CoRh [Pnma]
functional: PET-OMat-S (machine-learned potential)
bulk modulus B: 119 GPa

EuPd₂Si₂ [#129]
functional: MACE-MPA-0 (machine-learned potential)
bulk modulus B: 99 GPa